Simulation summary

When Na2B8O13 (P21/c) is calculated with PET-MAD (a learned potential that was trained on r2SCAN), at its own relaxed structure and not DFT's, the ΔEf is -2.58 eV atom⁻¹. Experimentally, it has a formation enthalpy of -5902.8 kJ/mol (298 K).
When K2PdSe10 (No. 55) is calculated with LDA, the ΔEf is -0.37 eV atom⁻¹.